| Crystal | Space group | System | Method | Remark | Result |
|---|---|---|---|---|---|
| In2GaSbAs4 | I-42m | - | MACE-MPA-0 (machine-learned potential) | - | cell volume per atom 29.5 Å³/atom |
| MgZnHg4S6 | Cm | - | PET-OMat-S+D3(BJ) (machine-learned potential) | - | lowest Γ-point phonon frequency excluding acoustic modes (imaginary reported as negative) 25.14 cm-1 |
| Sr5Ag | P4/mmm | biaxial ε_∥ = -2%, (100) plane | DFT-PBEsol | - | calculated E_g 0.00 eV |
| Au2ZnGeS4 | Pmn2_1 | - | CAM-B3LYP | - | calculated minimum vertical band gap 4.730 eV |
| 1T-SiTe2 | - | +3% strain applied along the [11-20] axis | HISS | doubtful: the k-mesh, or the interpolation on it, may be too coarse | electronic DOS in a window of about ±0.2 eV centered on the Fermi energy 0.298 states/eV per atom; Fermi-surface average of v_F 4.945 10⁵ m/s |
| Cs2AgLaCl6 | Fm-3m | - | DFT-PBEsol | - | calculated E_g 3.60 eV |
| Fr3RbCu4 | Pmmm | -0.5% biaxial strain in the (001) plane | DFT-HSE06 | - | cell volume per atom 43.2 Å³/atom |
| Fe6C3N2 | R-3m | lattice fixed to that of Al6C3N2 | DFT-PBEsol | doubtful | polycrystalline transverse sound velocity 2.756 km/s; Debye temperature (elastic) 405.7 K |